Within r2SCAN, intermetallic Li2AuSn (F-43m) is found to have a density of 8.05 g cm⁻³, an energy above the lowest-energy combination of other phases of -56 meV per atom, a cohesive energy per atom of 3.01 eV atom⁻¹ and a N(EF) of 0.24 per eV per atom.

zinc gallium tin arsenide (ZnGaSnAs3) (P222_1) was studied in r2SCAN+rVV10, where its density equals 5.49 g cm⁻³, its energy above the lowest-energy combination of other phases equals 5 meV per atom and its cohesive energy per atom equals 3.19 eV atom⁻¹.

cobalt aluminum germanide (Co2AlGe2) (P-4c2) was studied in r2SCAN+rVV10, where its density equals 7.23 g cm⁻³, its energy above the lowest-energy combination of other phases equals 178 meV per atom, its cohesive energy per atom equals 4.46 eV atom⁻¹ and its N(EF) equals 0.21 per eV per atom.

intermetallic Hf2Ni4Cu (C2/m) was studied in r2SCAN, where its density equals 11.63 g cm⁻³, its energy above the lowest-energy combination of other phases equals 104 meV per atom, its cohesive energy per atom equals 5.38 eV atom⁻¹ and its N(EF) equals 0.45 per eV per atom.